a calculation of effective masses (r2SCAN on HSE06+D3's structure, without spin-orbit coupling) gives In2Te5 in C2/c an energy separation between the highest and second-highest valence bands at the VBM k-point of 0.21 eV.
DFT-r2SCAN gives ZnO a 58.4 nm reflectivity calculated with time-dependent DFT of 4.6 %, a 30.4 nm reflectivity calculated with time-dependent DFT of 0.58 %, an attenuation length at a wavelength of 58.4 nm from time-dependent DFT of 16.0 nm and an attenuation length at a wavelength of 30.4 nm from time-dependent DFT of 18.3 nm.
DFT-r2SCAN gives the (113) surface of Zr3Rh5 in Cmcm a workfunction of 3.92 eV.
DFT-r2SCAN predicts that the hexagonal Ru6ZrP4(11-21) surface in P-6m2, #187 has a surface energy of 2.14 J/m^2.
AMSET without the carriers' screening of phonons (r2SCAN's bands fitted to HSE06's, with spin-orbit coupling) predicts that trigonal NiNaIO6 in P312, #149 has a polar optical phonon (POP) fraction of intrinsic hole scattering at 600 K of 98 %, a p-type power factor anisotropy at 600 K (AMSET, best-axis peak over worst-axis value at the same doping) of 1.2, a (S²σ)_max for hole doping along the highest-PF axis (AMSET, T = 600 K) of 3.0 μW/(cm K²), a hole conductivity σp from AMSET (10¹⁹ holes/cm³, 600 K) of 0.00 S/cm and an AMSET-calculated mobility at 600 K for a hole concentration of 10¹⁹ cm⁻³ of 0.0 cm²/Vs.
r2SCAN+rVV10 predicts that trigonal Sn2InTe3 in P-3m1, #164 has a B0 of 47 GPa.
Boltzmann equation in r2SCAN+rVV10 predicts that tetragonal ordered Cd0.25Zn0.75S in I-42m, #121 (temperature: 300) has an average κL at 300 K (BTE, r2SCAN) of 13.51 W/(m K), a lattice thermal conductivity along the least conductive direction at 300 K (BTE, r2SCAN) of 12.04 W/(m K), a r2SCAN Boltzmann-transport lattice thermal conductivity anisotropy (highest/lowest direction) at 300 K of 1.18, a r2SCAN BTE mode-averaged phonon linewidth normalized by frequency at 300 K of 1.26 % and a fraction of the phonon thermal conductivity carried by interband tunneling at 300 K (r2SCAN BTE) of 1.23 %.
DFT-r2SCAN gives the tetragonal Al3Zr5(4 1 1) surface in I4/mcm, #140 a workfunction of 3.83 eV. When Al3Zr5 (phase not stated) is measured, the work function is 3 eV (1550 K, approximate).
DFT-PBEsol predicts that the orthorhombic Ti4GeN2(1 3 0) surface in Cmcm, #63 has a surface energy of 1.73 J/m^2.
HSEsol predicts that SrAu2S2 in I41/amd has a volume of 23.6 Å³ per atom.
r2SCAN+U predicts that monoclinic V4Mn5O12 in C2/c, #15 has a magnetic moment per atom of 0.14 μB/atom.
r2SCAN+rVV10 gives orthorhombic Ti2MgO4 in Cmcm, #63 a volume of 9.7 Å³ per atom.